Calculated properties

At the GGA-PBEsol level, IrHfSi5 (space group P4/mmm) (using the HfIrGa5 cell parameters) shows a density of states within about 0.2 eV of the Fermi energy of 0.666 states/eV per atom.

At the r²SCAN level, Sn2CuTe3 (space group Immm) shows a V/N of 27.7 Å^3/atom.

At the DFT-LDA level, Y6As5S (space group C2/m) shows a density of states within about 0.4 eV of the Fermi energy of 0.175 states/eV per atom.

At the PET-OMAD-S (machine-learned potential) level, PbIn4Au2 (space group I4mm) (remark: without LO-TO splitting) shows a highest optical phonon frequency at Γ of 112 cm⁻¹.

At the HSE level, Al5SeS4 (space group Immm) shows a density of states within about 0.2 eV of the Fermi energy of 0.358 states/eV per atom.

At the revTPSS level, Ti2InN (space group R3m) (remark: doubtful: it includes the strain energy of another functional's geometry) shows an enthalpy of formation of -1.12 eV/atom.

According to SG4, Cd5PbSe4Te2 (space group P3m1) has a direction-averaged hole mass mh (harmonic mean) of 0.300 mₑ.

According to SevenNet-0 (machine-learned potential), Na2IrF6 (space group P-31m) has a V/N of 14.0 Å^3/atom.

According to MACE-MPA-0 (machine-learned potential), Mo2Cr3Fe (space group R-3m) has a bulk elastic modulus of 171 GPa.

At the PBE0 level, RhLiSe2 (space group P-3m1) (pressurized to 8 GPa) shows a calculated Eg^dir of 2.210 eV.

According to GGA-PBEsol, Cu2NiCo2 (space group C2/m) (-2% [010] uniaxial strain) has a density of states within about 0.2 eV of the Fermi energy of 1.021 states/eV per atom, a spin polarization around the Fermi energy of -67.25 %, a maximum spin magnetic moment on a single atom of 1.545 μB, a total energy per atom referenced to zero strain of 3.683 meV atom⁻¹ and a uniaxial normal stress (compression negative) of -5.818 GPa.

At the GGA-PBEsol level, rhombohedral CuScO2 (+1.5% biaxial strain parallel to (11-20)) shows a total energy per atom referenced to zero strain of 5.583 meV atom⁻¹ and an average of the two in-plane principal stresses (tension taken as positive) of 4.893 GPa.